Calculated properties

Zr2NiS4 (Cm), (010) surface, 7.3 Å film by r²SCAN → surface energy 0.91 J/m²
LiMgPdSn(1 1 0) surface (F-43m), slab thickness = 6.8 Å by r²SCAN → surface energy 0.93 J/m²
Na2ZrTeO6 (R-3), (11-20) surface, 11.1 Å film by SevenNet-l3i5+D3(BJ) (machine-learned potential) → surface energy 1.40 J/m²
Mg2Cd3S2Se3 (Cm), (010) surface, 4.2 Å film by HSE → surface energy 0.34 J/m²
ordered Mg₀.₇₅Zn₀.₂₅O(1 0 0) surface (P4/nmm), slab thickness = 4.5 Å by HSE → surface energy 2.30 J/m²
Ta₅Ru₆Pt(0 0 1) surface (Immm), slab thickness = 19.0 Å by HSE (remark: doubtful: it includes the strain energy of another functional's geometry) → surface energy 3.04 J/m²
FeRh₅Ga₄(1 0 1) surface (P4/mmm), slab thickness = 11.7 Å by PET-OMat-S (machine-learned potential) → surface energy 1.95 J/m²
AlBN₂(11-20) surface (R3m), slab thickness = 4.3 Å by SCAN+rVV10 (remark: doubtful: it includes the strain energy of another functional's geometry) → surface energy 2.01 J/m²
Co₂CuAl₃(1 1 0) surface (P4/mmm), slab thickness = 4.0 Å by GGA-PBEsol → surface energy 2.11 J/m²
ZrTi₄Mn(0 1 0) surface (C2/m), slab thickness = 8.9 Å by r²SCAN → surface energy 1.99 J/m²
Ti₃MoC₄(11-20) surface (R-3m), slab thickness = 7.6 Å by HSE (remark: doubtful: it includes the strain energy of another functional's geometry) → surface energy 3.63 J/m²
NbPd₇(1 0 0) surface (I4/mmm), slab thickness = 7.8 Å by r2SCAN+SOC (remark: doubtful: it includes the strain energy of another functional's geometry) → surface energy 1.89 J/m²